Relaxed structures from a DFT study of the reaction Si-H + NH3 → Si-NH2 + H2 of one molecule with one Si-H bond in hydrogenated amorphous silicon, with 10% H (modelled as H12Si108)

They can include metastable forms, forms that only their symmetry keeps from distorting, and reference structures, such as a clean host or a free molecule. Many lattices were held, and may come from another functional. Learned potentials proposed many of the starting structures, and made any amorphous part.

A cell of the film with the gas or its products, at a minimum along the reaction's path (15 H, 1 N and 108 Si atoms), relaxed in r2SCAN+rVV10:
124
Lattice="12.8895 0.1706 -0.2173 0.1676 13.565 -0.2378 -0.2162 -0.2357 13.3633" pbc="T T T"
Si 12.247 2.01 -0.167
Si 3.907 8.899 0.121
H 12.394 5.208 0.229
Si 11.412 10.593 0.198
Si 4.701 13.171 0.185
Si 6.134 6.099 0.379
Si 8.408 5.244 0.562
H 10.964 7.151 0.608
Si 9.48 7.321 0.653
Si 0.785 11.026 0.687
H 11.17 13.413 1.052
Si 3.108 3.29 1.215
H 1.803 4.008 1.233
N 12.471 4.99 1.221
Si 7.11 9.867 1.195
Si 8.471 13.257 1.217
Si 6.465 12.076 1.332
Si 5.594 8.116 1.512
H 11.517 4.854 1.559
Si 7.044 1.755 1.722
H 12.814 5.84 1.673
Si 11.887 0.938 1.839
Si 4.734 4.875 1.8
Si 2.646 9.941 1.831
Si 3.086 13.32 1.898
Si 0.853 12.813 2.153
Si 8.104 3.721 2.331
Si 8.975 8.994 2.285
Si 10.786 10.478 2.521
Si 3.301 1.791 3.02
H 10.858 6.58 2.95
Si 9.586 12.53 3.168
Si 3.456 6.088 3.289
Si 3.788 11.577 3.266
H 12.634 4.522 3.42
Si 2.42 8.135 3.392
Si 6.353 4.681 3.528
Si 5.92 12.506 3.542
Si 5.526 1.357 3.602
Si 10.626 0.99 3.766
Si 4.816 8.076 3.764
Si 9.276 2.818 4.128
Si 10.424 6.706 4.375
Si 8.532 8.1 4.398
Si 12.328 10.315 4.387
Si 0.583 12.224 4.456
Si 6.574 6.809 4.632
Si 7.889 11.951 4.722
Si 0.332 4.547 4.984
Si 2.649 4.651 5.043
Si 2.645 2.246 5.236
Si 5.845 3.128 5.205
Si 10.002 4.644 5.346
Si 1.001 8.342 5.254
Si 2.75 11.96 5.292
Si 12.076 0.632 5.479
Si 12.412 6.779 5.578
Si 7.833 2.126 5.838
Si 8.537 9.985 5.856
Si 0.433 2.465 6.05
H 11.174 4.163 6.144
Si 10.854 10.631 6.195
Si 7.495 -0.017 6.65
Si 3.292 0.418 6.686
Si 6.69 6.239 6.888
Si 3.241 10.348 6.916
Si 11.289 12.872 6.893
Si 2.69 8.042 7.03
Si 3.19 5.582 7.124
Si 5.238 4.427 7.161
Si 8.759 5.2 7.188
Si 5.544 13.454 7.451
Si 8.293 3.068 7.884
Si 12.002 7.257 7.856
Si 12.032 9.594 7.917
Si 7.291 10.015 7.911
Si 5.189 11.189 8.049
Si 9.34 13.285 8.056
Si 1.208 10.626 8.199
Si 0.757 2.811 8.351
Si 6.586 7.864 8.597
Si 0.273 12.712 8.558
Si 1.857 0.763 8.664
Si 10.088 6.2 8.781
Si 6.231 3.272 8.959
Si 2.059 4.655 9.061
Si 9.695 1.825 9.215
Si 8.865 11.264 9.274
Si 2.503 7.927 9.432
Si 11.795 2.903 9.624
Si 5.436 1.137 9.682
Si 0.717 6.468 9.669
Si 11.021 10.402 9.882
Si 8.187 6.868 9.951
Si 4.779 7.55 10.094
Si 2.119 10.046 10.23
Si 4.258 10.945 10.213
Si 12.246 12.399 10.435
Si 7.132 4.798 10.504
Si 3.22 0.923 10.618
Si 10.832 4.881 10.61
H 12.447 2.111 10.717
Si 3.269 4.505 11.214
Si 6.888 0.449 11.432
Si 8.91 1.694 11.38
Si 12.218 6.736 11.357
Si 7.99 11.79 11.368
Si 5.247 5.711 11.465
Si 5.007 9.3 11.607
Si 3.337 12.523 11.581
Si 10.949 8.83 11.677
Si 8.893 4.02 11.856
Si 8.753 8.047 11.903
Si 1.234 11.469 11.901
Si 10.73 0.293 11.96
H 2.297 5.262 12.074
Si 7.188 9.748 12.256
Si 3.561 2.477 12.37
H 0.131 6.334 12.811
Si 9.75 12.239 12.893
H 11.441 3.11 12.968
H 2.752 7.586 13.025
H 0.603 1.613 13.109
Si 5.516 1.323 13.152

A cell of the film with the gas or its products, at a minimum along the reaction's path (15 H, 1 N and 108 Si atoms), relaxed in r2SCAN+rVV10:
124
Lattice="12.8895 0.1706 -0.2173 0.1676 13.565 -0.2378 -0.2162 -0.2357 13.3633" pbc="T T T"
Si 3.919 8.89 0.099
Si 11.434 10.536 0.173
Si 4.684 13.15 0.154
Si 6.144 6.084 0.347
Si 8.408 5.213 0.539
H 10.983 7.089 0.609
Si 9.499 7.272 0.636
Si 0.788 11.023 0.639
H 11.532 4.508 1.053
Si 3.159 3.267 1.174
H 1.847 3.996 1.174
Si 7.137 9.837 1.174
Si 8.469 13.219 1.181
Si 6.459 12.041 1.282
Si 5.607 8.1 1.486
H 11.448 5.01 1.6
Si 7.064 1.73 1.693
Si 4.746 4.877 1.782
Si 2.644 9.935 1.803
Si 12.212 1.293 1.95
Si 3.062 13.306 1.868
Si 0.811 12.8 2.106
Si 8.108 3.702 2.311
Si 8.994 8.938 2.268
H 0.859 2.899 2.494
Si 10.814 10.406 2.49
Si 3.349 1.767 2.992
N 0.112 2.436 3.012
H 12.318 3.337 2.988
H 10.95 6.637 2.979
Si 9.568 12.421 3.092
Si 3.784 11.573 3.229
Si 3.479 6.087 3.276
H 12.82 5.057 3.388
Si 2.421 8.12 3.368
Si 6.359 4.657 3.51
Si 5.932 12.476 3.496
Si 10.581 0.872 3.55
Si 5.564 1.325 3.571
Si 4.832 8.074 3.738
Si 9.309 2.752 4.066
Si 10.465 6.685 4.391
Si 8.552 8.06 4.391
Si 12.35 10.313 4.367
Si 0.59 12.227 4.414
Si 6.581 6.788 4.611
Si 7.891 11.917 4.695
Si 0.419 4.702 5.004
Si 2.73 4.665 5.059
Si 2.662 2.253 5.193
Si 5.88 3.093 5.186
Si 1.02 8.354 5.245
Si 12.035 0.652 5.335
Si 10.053 4.584 5.299
Si 2.755 11.965 5.261
Si 12.419 6.832 5.656
Si 7.879 2.097 5.808
Si 8.55 9.958 5.838
Si 0.419 2.51 5.897
H 11.191 4.117 6.15
Si 10.866 10.628 6.168
Si 7.677 13.525 6.384
Si 3.299 0.428 6.651
Si 11.295 12.894 6.805
Si 6.719 6.211 6.864
Si 3.248 10.35 6.89
Si 2.707 8.041 7.023
Si 8.795 5.17 7.138
Si 3.249 5.581 7.14
Si 5.276 4.395 7.153
Si 5.553 13.443 7.414
Si 8.326 3.043 7.861
Si 12.015 7.277 7.917
Si 12.044 9.607 7.908
Si 7.304 9.996 7.895
Si 5.201 11.18 8.021
Si 9.362 13.258 8.023
Si 0.731 2.829 8.237
Si 1.22 10.64 8.177
Si 0.262 12.726 8.502
Si 1.842 0.787 8.607
Si 6.606 7.839 8.576
Si 10.101 6.166 8.761
Si 6.268 3.239 8.941
Si 2.055 4.638 9.025
Si 9.716 1.79 9.198
Si 8.886 11.242 9.259
Si 2.513 7.917 9.425
Si 11.817 2.874 9.568
Si 5.454 1.109 9.654
Si 0.742 6.449 9.706
Si 8.203 6.832 9.93
Si 11.035 10.374 9.875
Si 4.795 7.542 10.075
Si 2.134 10.045 10.201
Si 4.279 10.936 10.19
Si 12.232 12.385 10.392
Si 7.146 4.769 10.488
Si 3.221 0.919 10.563
H 12.514 2.075 10.624
Si 10.844 4.835 10.582
Si 3.275 4.487 11.175
Si 6.898 0.417 11.413
Si 8.917 1.666 11.369
Si 5.254 5.692 11.435
Si 12.232 6.646 11.396
Si 8.022 11.768 11.368
Si 3.334 12.522 11.535
Si 5.03 9.292 11.586
Si 10.982 8.772 11.657
Si 8.909 3.99 11.84
Si 8.78 8.007 11.884
Si 1.23 11.472 11.852
Si 10.709 0.244 11.951
H 2.307 5.232 12.048
Si 7.218 9.713 12.237
Si 3.584 2.458 12.323
H 11.916 3.06 12.846
H 0.054 6.173 12.891
Si 9.78 12.18 12.907
H 0.693 1.166 12.975
H 2.771 7.576 12.994
Si 5.524 1.29 13.13
Si 12.144 1.606 13.089

A cell of the film after the reaction, with the volatile product taken out (13 H, 1 N and 108 Si atoms), relaxed in r2SCAN+rVV10:
122
Lattice="12.8895 0.1706 -0.2173 0.1676 13.565 -0.2378 -0.2162 -0.2357 13.3633" pbc="T T T"
Si 3.927 8.89 0.1
Si 11.441 10.538 0.173
Si 4.692 13.144 0.154
Si 6.15 6.079 0.347
Si 8.413 5.199 0.536
H 11.006 7.022 0.614
Si 9.524 7.244 0.636
Si 0.793 11.029 0.642
Si 3.164 3.267 1.174
H 1.856 4.002 1.176
Si 7.152 9.826 1.175
Si 8.474 13.214 1.182
Si 6.468 12.031 1.281
Si 5.615 8.096 1.486
Si 7.068 1.725 1.694
Si 4.755 4.872 1.782
Si 2.651 9.935 1.803
Si 3.069 13.305 1.866
Si 12.193 1.293 1.955
Si 0.816 12.813 2.104
Si 8.119 3.693 2.312
Si 9.012 8.92 2.264
H 0.832 2.92 2.465
Si 10.821 10.401 2.49
H 12.277 3.37 2.937
Si 3.351 1.767 2.99
N 0.079 2.469 2.985
H 10.944 6.589 2.972
Si 9.569 12.412 3.094
Si 3.787 11.572 3.229
Si 3.488 6.086 3.274
H 12.813 5.07 3.37
Si 2.429 8.119 3.365
Si 6.37 4.653 3.509
Si 5.936 12.471 3.493
Si 10.579 0.862 3.565
Si 5.566 1.322 3.57
Si 4.84 8.072 3.738
Si 9.313 2.745 4.075
Si 10.469 6.668 4.386
Si 8.562 8.051 4.389
Si 12.358 10.313 4.365
Si 0.595 12.228 4.411
Si 6.588 6.784 4.61
Si 7.891 11.91 4.696
Si 0.417 4.701 4.985
Si 2.728 4.663 5.052
Si 2.658 2.253 5.189
Si 5.882 3.091 5.184
Si 1.025 8.352 5.241
Si 12.041 0.648 5.34
Si 10.058 4.575 5.311
Si 2.758 11.964 5.261
Si 12.423 6.83 5.647
Si 7.878 2.092 5.812
Si 8.557 9.951 5.836
Si 0.414 2.515 5.895
H 11.192 4.108 6.169
Si 10.873 10.625 6.167
Si 7.679 13.52 6.384
Si 3.299 0.428 6.649
Si 11.3 12.889 6.808
Si 6.72 6.208 6.864
Si 3.252 10.349 6.889
Si 2.709 8.04 7.021
Si 5.274 4.393 7.149
Si 8.793 5.166 7.141
Si 3.246 5.579 7.134
Si 5.553 13.441 7.412
Si 8.325 3.039 7.864
Si 12.018 7.275 7.91
Si 12.05 9.606 7.909
Si 7.309 9.992 7.893
Si 5.205 11.177 8.021
Si 9.365 13.254 8.022
Si 0.73 2.83 8.237
Si 1.226 10.639 8.179
Si 0.266 12.725 8.504
Si 1.843 0.787 8.605
Si 6.609 7.837 8.577
Si 10.103 6.166 8.756
Si 6.264 3.237 8.939
Si 2.057 4.637 9.023
Si 9.719 1.787 9.197
Si 8.891 11.238 9.259
Si 2.516 7.917 9.423
Si 11.816 2.878 9.572
Si 5.453 1.106 9.652
Si 0.744 6.448 9.7
Si 8.207 6.829 9.929
Si 11.043 10.376 9.877
Si 4.797 7.54 10.075
Si 2.14 10.045 10.204
Si 4.287 10.934 10.192
Si 12.24 12.392 10.397
Si 7.145 4.767 10.483
Si 3.222 0.918 10.563
H 12.51 2.094 10.642
Si 10.841 4.839 10.579
Si 3.279 4.484 11.174
Si 6.896 0.408 11.41
Si 8.909 1.66 11.362
Si 5.257 5.689 11.434
Si 12.238 6.646 11.391
Si 8.027 11.76 11.369
Si 3.34 12.52 11.534
Si 5.039 9.289 11.587
Si 10.992 8.772 11.657
Si 8.905 3.985 11.832
Si 10.709 0.251 11.948
Si 8.795 7.994 11.887
Si 1.236 11.474 11.855
H 2.31 5.23 12.046
Si 7.229 9.7 12.238
Si 3.587 2.456 12.323
H 0.065 6.172 12.883
Si 9.785 12.182 12.906
H 0.629 1.362 13.003
H 11.71 3.118 12.955
H 2.778 7.577 12.994
Si 5.529 1.286 13.129
Si 12.061 1.674 13.116

A cell of the film after the reaction, with the volatile product taken out (13 H, 1 N and 108 Si atoms), relaxed in r2SCAN+rVV10:
122
Lattice="12.8895 0.1706 -0.2173 0.1676 13.565 -0.2378 -0.2162 -0.2357 13.3633" pbc="T T T"
Si 3.928 8.888 0.086
Si 4.691 13.142 0.141
Si 11.441 10.537 0.159
Si 6.152 6.077 0.333
Si 8.415 5.197 0.522
H 11.005 7.023 0.6
Si 9.524 7.244 0.623
Si 0.793 11.028 0.628
Si 3.165 3.266 1.16
H 1.858 4 1.166
Si 7.152 9.824 1.161
Si 8.475 13.212 1.168
Si 6.468 12.03 1.268
Si 5.615 8.094 1.472
Si 7.07 1.723 1.68
Si 4.756 4.87 1.768
Si 2.651 9.934 1.789
Si 12.194 1.291 1.946
Si 3.069 13.304 1.853
Si 0.815 12.811 2.091
Si 8.12 3.691 2.299
Si 9.012 8.919 2.251
H 0.872 2.873 2.486
Si 10.821 10.399 2.476
H 12.299 3.387 2.884
Si 3.356 1.764 2.977
N 0.084 2.459 2.986
H 10.942 6.589 2.958
Si 9.569 12.41 3.081
Si 3.787 11.57 3.215
Si 3.488 6.083 3.261
H 12.818 5.072 3.353
Si 2.431 8.117 3.352
Si 6.371 4.652 3.496
Si 5.936 12.468 3.481
Si 10.578 0.86 3.553
Si 5.57 1.319 3.557
Si 4.841 8.067 3.724
Si 9.314 2.744 4.062
Si 10.469 6.667 4.373
Si 8.562 8.05 4.376
Si 12.358 10.311 4.351
Si 0.594 12.227 4.398
Si 6.589 6.782 4.597
Si 7.892 11.907 4.683
Si 0.417 4.699 4.969
Si 2.728 4.661 5.039
Si 2.66 2.25 5.176
Si 5.883 3.089 5.17
Si 1.026 8.35 5.228
Si 2.758 11.962 5.247
Si 12.04 0.646 5.328
Si 10.059 4.574 5.298
Si 12.424 6.829 5.632
Si 7.878 2.09 5.798
Si 8.557 9.949 5.823
Si 0.414 2.511 5.874
H 11.191 4.108 6.158
Si 10.873 10.623 6.154
Si 7.679 13.518 6.37
Si 3.299 0.425 6.635
Si 11.3 12.887 6.795
Si 6.719 6.207 6.851
Si 3.251 10.347 6.876
Si 2.71 8.038 7.008
Si 5.275 4.391 7.135
Si 8.793 5.164 7.127
Si 3.247 5.577 7.121
Si 5.553 13.439 7.398
Si 8.325 3.037 7.85
Si 12.019 7.273 7.896
Si 12.051 9.604 7.895
Si 7.309 9.991 7.88
Si 5.205 11.176 8.006
Si 9.365 13.252 8.009
Si 0.73 2.828 8.219
Si 1.226 10.638 8.165
Si 0.266 12.723 8.491
Si 1.843 0.786 8.59
Si 6.608 7.835 8.563
Si 10.103 6.165 8.742
Si 6.264 3.235 8.925
Si 2.058 4.634 9.009
Si 9.719 1.784 9.184
Si 8.891 11.236 9.245
Si 2.516 7.914 9.41
Si 5.452 1.104 9.638
Si 11.818 2.875 9.556
Si 0.744 6.445 9.686
Si 8.207 6.829 9.915
Si 11.043 10.375 9.863
Si 4.798 7.538 10.062
Si 2.141 10.042 10.19
Si 4.287 10.932 10.178
Si 12.24 12.391 10.384
Si 3.221 0.916 10.548
Si 7.146 4.766 10.469
H 12.512 2.089 10.624
Si 10.842 4.835 10.563
Si 3.279 4.482 11.16
Si 8.911 1.658 11.349
Si 6.896 0.406 11.396
Si 5.258 5.688 11.42
Si 12.237 6.643 11.376
Si 8.027 11.759 11.355
Si 3.34 12.519 11.52
Si 10.992 8.77 11.643
Si 5.04 9.288 11.573
Si 8.906 3.983 11.818
Si 1.237 11.472 11.841
Si 10.711 0.251 11.939
Si 8.796 7.993 11.874
H 2.311 5.229 12.032
Si 7.23 9.699 12.224
Si 3.587 2.454 12.309
H 11.728 3.12 12.943
H 0.065 6.168 12.868
Si 9.786 12.18 12.892
H 0.632 1.349 12.989
H 2.779 7.575 12.98
Si 5.529 1.283 13.116
Si 12.067 1.673 13.106

A cell of the film after the reaction, with the volatile product taken out (13 H, 1 N and 108 Si atoms), relaxed in r2SCAN+rVV10:
122
Lattice="13.0923 -0.1068 0.4186 -0.1023 13.1515 -0.1951 0.4196 -0.1973 13.6696" pbc="T T T"
H 2.344 1.572 0.111
Si 2.08 6.023 0.31
H 6.895 0.581 0.415
Si 9.175 2.74 0.39
Si 8.811 10.237 0.533
Si 12.226 4.817 0.57
Si 4.49 8.574 0.598
Si 4.923 10.878 0.613
Si 9.478 12.39 1.099
Si 3.687 4.407 1.171
Si 11.347 2.781 1.344
Si 5.919 5.199 1.364
Si 0.174 6.398 1.673
Si 3.079 11.841 1.672
Si 11.736 12.416 1.705
Si 6.814 10.671 1.807
Si 7.86 3.962 1.872
Si 12.907 10.281 1.911
Si 9.271 5.891 2.017
Si 7.796 7.655 1.967
Si 9.675 9.031 2.314
Si 11.893 8.272 2.575
Si 4.286 8.03 2.883
Si 8.041 12.251 2.887
Si 3.295 0.728 3.098
Si 1.442 10.877 3.09
Si 2.81 3.123 3.181
Si 6.104 6.637 3.178
Si 11.666 2.652 3.679
Si 5.814 9.599 3.69
Si 1.192 13.065 3.924
Si 12.11 0.324 4.016
Si 0.761 6.071 3.951
Si 9.252 10.621 4.047
Si 7.774 3.034 4.052
Si 0.6 3.7 4.173
Si 10.002 6.086 4.327
Si 7.334 0.76 4.469
Si 2.723 7.439 4.526
Si 5.016 0.234 4.77
Si 9.899 3.801 4.838
Si 11.964 7.367 4.76
Si 1.572 9.435 4.957
Si 7.692 9.269 5.141
Si 4.891 11.122 5.242
Si 10.611 12.145 5.225
Si 3.796 3.422 5.324
Si 6.342 6.209 5.449
Si 6.164 3.917 5.5
Si 8.488 7.195 5.853
Si 1.952 12.903 6.11
Si 8.758 0.144 6.258
Si 2.849 10.769 6.341
Si 4.279 6.947 6.38
Si 3.853 1.321 6.465
Si 12.635 8.844 6.483
Si 6.396 10.264 6.802
Si 12.898 3.433 6.898
Si 3.103 4.971 6.99
Si 11.602 10.963 7.008
Si 10.531 3.62 7.068
Si 6.919 3.322 7.641
Si 8.937 2.006 7.666
Si 0.857 5.316 7.721
Si 7.884 11.774 7.663
Si 13.192 12.544 7.853
Si 5.415 8.436 7.961
Si 9.191 7.994 8.089
Si 9.637 10.352 8.229
Si 5.132 1.995 8.327
Si 13.029 1.655 8.41
Si 12.983 7.346 8.354
Si 2.432 10.264 8.648
H 4.501 6.295 8.756
H 7.463 12.61 8.817
Si 3.587 3.629 8.868
Si 10.255 4.79 9.113
Si 7.21 7.337 9.21
H 5.279 12.136 9.314
H 5.432 1.016 9.402
Si 1.623 2.519 9.431
Si 6.769 5.011 9.441
Si 10.885 6.995 9.436
Si 1.035 11.965 9.437
Si 1.318 8.358 9.567
Si 4.271 9.374 9.723
Si 9.164 1.67 9.948
Si 4.467 5.49 10.035
Si 0.725 4.58 10.091
Si 11.503 1.646 10.175
H 7.066 10.898 10.409
Si 5.595 11.136 10.368
H 3.66 0.415 10.484
Si 8.541 3.95 10.518
Si 9.979 10.857 10.483
Si 2.198 0.654 10.669
Si 11.599 3.842 10.791
Si 3.296 7.507 10.768
Si 12.264 11.138 11.065
Si 9.346 -0.138 11.462
Si 7.308 7.98 11.569
H 6.244 9.024 11.732
Si 13.029 9.043 11.799
Si 11.088 7.636 11.858
Si 11.665 0.118 12
Si 9.313 9.158 12.017
Si 9.89 4.161 12.402
Si 1.385 4.553 12.364
Si 4.799 11.88 12.395
H 1.87 3.138 12.467
H 5.197 0.173 12.846
Si 1.831 0.568 12.949
H 3.663 2.82 12.908
Si 3.018 7.878 13.057
Si 2.58 11.608 13.146
Si 1.381 9.586 13.191
H 5.182 2.533 13.525
N 4.422 3.206 13.461
Si 8.734 0.432 13.601
Si 10.823 5.918 13.571
Si 6.803 7.011 13.744
Si 12.733 0.716 13.981

A cell of the film with the gas or its products, at a minimum along the reaction's path (15 H, 1 N and 108 Si atoms), relaxed in r2SCAN+rVV10:
124
Lattice="12.8895 0.1706 -0.2173 0.1676 13.565 -0.2378 -0.2162 -0.2357 13.3633" pbc="T T T"
H 12.075 3.511 -0.22
Si 12.465 2.076 -0.123
H 3.397 6.091 0.007
Si 4.104 9.118 0.153
Si 11.573 10.648 0.21
Si 4.863 13.188 0.206
Si 6.262 6.126 0.34
Si 8.527 5.28 0.564
H 11.116 7.096 0.632
Si 9.638 7.332 0.662
Si 0.948 11.075 0.701
H 11.34 13.471 1.06
Si 7.269 9.884 1.209
Si 8.627 13.285 1.246
Si 3.294 3.259 1.287
H 1.972 3.974 1.315
Si 6.621 12.094 1.354
Si 5.731 8.136 1.495
Si 7.219 1.782 1.773
Si 4.916 4.882 1.823
Si 12.06 0.983 1.869
Si 2.812 10.043 1.894
Si 3.245 13.341 1.919
Si 1.012 12.849 2.181
Si 8.271 3.763 2.348
Si 9.141 9.013 2.294
Si 10.94 10.516 2.53
H 10.999 6.57 2.962
Si 3.459 1.786 3.082
Si 9.743 12.559 3.189
H 12.815 4.67 3.274
Si 3.625 6.134 3.272
Si 3.947 11.642 3.333
Si 2.575 8.18 3.383
Si 5.695 1.387 3.638
Si 6.523 4.724 3.551
Si 6.087 12.539 3.568
Si 4.967 8.119 3.748
Si 10.774 1.025 3.78
Si 9.442 2.866 4.152
Si 10.572 6.732 4.385
Si 8.69 8.138 4.415
Si 12.477 10.359 4.399
Si 0.731 12.268 4.48
Si 6.719 6.864 4.639
Si 8.052 11.986 4.748
Si 0.471 4.607 4.884
Si 2.787 4.707 5.013
Si 5.994 3.175 5.22
Si 1.148 8.388 5.246
Si 2.784 2.306 5.268
Si 2.89 12.039 5.336
Si 10.16 4.683 5.387
Si 12.225 0.68 5.491
Si 12.566 6.818 5.571
Si 7.984 2.173 5.851
Si 8.696 10.02 5.881
Si 0.556 2.538 6.018
H 11.3 4.221 6.241
Si 11.01 10.68 6.214
Si 7.642 0.032 6.661
Si 3.431 0.492 6.731
Si 6.797 6.296 6.899
Si 3.381 10.412 6.935
Si 11.437 12.928 6.913
Si 2.826 8.11 7.027
Si 3.31 5.663 7.083
Si 5.349 4.478 7.161
Si 8.862 5.254 7.184
Si 5.525 -0.054 7.705
Si 8.409 3.124 7.901
Si 12.139 7.299 7.867
Si 12.191 9.644 7.934
Si 7.434 10.059 7.93
Si 5.339 11.245 8.05
Si 9.482 13.34 8.068
Si 1.356 10.698 8.222
Si 0.875 2.907 8.333
Si 6.697 7.915 8.62
Si 0.417 12.784 8.583
Si 1.982 0.86 8.689
Si 10.191 6.26 8.765
Si 6.344 3.322 8.963
Si 2.228 4.729 9.03
Si 9.825 1.884 9.218
Si 9.01 11.318 9.284
Si 2.627 7.993 9.44
Si 11.922 2.964 9.616
Si 5.584 1.181 9.705
Si 0.851 6.51 9.696
Si 11.17 10.472 9.892
Si 8.3 6.912 9.965
Si 4.894 7.586 10.133
Si 2.273 10.115 10.246
Si 4.417 11.006 10.213
Si 7.209 4.853 10.518
Si 12.394 12.478 10.466
Si 3.371 0.996 10.636
Si 10.913 4.923 10.579
H 12.57 2.171 10.71
Si 3.165 4.407 11.305
Si 9.048 1.754 11.387
H 1.735 3.735 11.399
Si 12.262 6.769 11.35
Si 8.168 11.846 11.392
Si 7.043 0.489 11.456
Si 5.275 5.69 11.456
Si 5.191 9.375 11.601
Si 3.497 12.582 11.584
Si 11.077 8.896 11.678
Si 8.99 4.074 11.848
Si 8.901 8.083 11.916
Si 1.39 11.536 11.917
Si 10.886 0.4 11.994
H 2.105 6.451 12.286
Si 7.364 9.8 12.272
Si 3.761 2.47 12.45
N 2.472 5.579 12.679
H 0.001 6.329 12.895
Si 9.926 12.315 12.917
H 2.797 8.002 13.004
H 0.814 1.537 13.145
Si 5.7 1.333 13.211
H 1.697 5.122 13.172

A cell of the film with the gas or its products, at a minimum along the reaction's path (15 H, 1 N and 108 Si atoms), relaxed in r2SCAN+rVV10:
124
Lattice="12.8895 0.1706 -0.2173 0.1676 13.565 -0.2378 -0.2162 -0.2357 13.3633" pbc="T T T"
H 12.08 3.513 -0.231
Si 12.461 2.075 -0.124
H 3.099 5.742 0.05
Si 4.106 9.071 0.167
Si 11.563 10.667 0.232
Si 4.847 13.19 0.209
Si 6.322 6.158 0.434
Si 8.578 5.284 0.597
H 11.142 7.141 0.643
Si 9.66 7.35 0.682
Si 0.942 11.082 0.706
H 11.334 13.484 1.063
Si 7.287 9.911 1.229
Si 3.299 3.295 1.285
H 1.98 4.012 1.298
Si 8.619 13.303 1.25
Si 6.618 12.112 1.361
Si 5.751 8.175 1.544
Si 7.213 1.801 1.78
Si 4.91 4.92 1.842
Si 12.054 0.994 1.875
Si 2.804 10.032 1.887
Si 3.236 13.36 1.923
Si 1.006 12.858 2.184
Si 9.149 9.024 2.317
Si 8.271 3.774 2.375
Si 10.943 10.528 2.554
H 10.992 6.572 2.979
Si 3.468 1.809 3.074
H 12.878 4.713 3.232
Si 9.73 12.567 3.195
Si 3.622 6.147 3.309
Si 3.935 11.65 3.324
Si 2.572 8.191 3.395
Si 6.517 4.732 3.576
Si 6.074 12.551 3.571
Si 5.696 1.404 3.65
Si 10.763 1.029 3.786
Si 4.965 8.133 3.786
Si 9.443 2.875 4.176
Si 10.582 6.74 4.408
Si 8.692 8.139 4.435
Si 12.485 10.361 4.416
Si 0.729 12.273 4.481
Si 6.717 6.87 4.666
Si 8.038 11.992 4.752
Si 0.506 4.632 4.853
Si 2.817 4.742 5.085
Si 2.794 2.332 5.259
Si 5.973 3.189 5.251
Si 1.172 8.404 5.267
Si 2.888 12.053 5.336
Si 10.17 4.69 5.414
Si 12.221 0.68 5.488
Si 12.595 6.822 5.567
Si 7.967 2.18 5.858
Si 8.693 10.03 5.888
Si 0.554 2.547 5.962
Si 11.012 10.675 6.23
H 11.308 4.226 6.268
Si 7.632 0.038 6.667
Si 3.426 0.506 6.717
Si 6.776 6.292 6.921
Si 3.366 10.424 6.925
Si 11.436 12.929 6.921
Si 2.914 8.092 6.981
Si 5.286 4.503 7.196
Si 8.854 5.258 7.202
Si 3.197 5.617 7.234
Si 5.514 -0.033 7.714
Si 8.387 3.129 7.909
Si 12.178 7.268 7.867
Si 12.194 9.623 7.945
Si 7.422 10.082 7.931
Si 5.321 11.264 8.054
Si 9.473 13.339 8.069
Si 1.353 10.677 8.227
Si 0.815 2.843 8.283
Si 6.73 7.93 8.624
Si 0.415 12.758 8.59
Si 1.968 0.835 8.673
Si 10.231 6.245 8.764
Si 6.329 3.356 8.981
Si 9.792 1.882 9.222
Si 9.005 11.322 9.29
Si 2.675 7.968 9.399
Si 1.93 4.476 9.543
Si 11.89 2.933 9.602
Si 5.574 1.206 9.717
Si 0.87 6.539 9.734
Si 11.162 10.464 9.898
Si 8.365 6.951 9.951
Si 4.933 7.635 10.14
Si 2.273 10.077 10.247
Si 4.396 11.02 10.217
Si 7.323 4.873 10.493
Si 12.386 12.469 10.47
Si 3.349 1.002 10.633
Si 10.964 4.93 10.597
H 12.521 2.095 10.671
H 1.239 3.765 10.771
Si 3.646 4.496 11.263
Si 9.046 1.759 11.4
Si 12.279 6.832 11.375
Si 8.164 11.855 11.397
Si 7.035 0.5 11.462
Si 5.512 5.83 11.514
Si 5.178 9.408 11.624
Si 3.472 12.592 11.59
Si 11.066 8.92 11.71
Si 9.047 4.081 11.874
Si 8.896 8.095 11.936
Si 1.38 11.515 11.912
Si 10.884 0.399 11.993
H 2.286 6.38 12.153
Si 7.356 9.813 12.29
Si 3.766 2.485 12.438
H 1.589 4.932 12.54
N 2.489 5.421 12.463
H 0.062 6.38 12.902
Si 9.918 12.328 12.928
H 2.86 7.862 13.049
H 0.812 1.541 13.14
Si 5.69 1.329 13.216
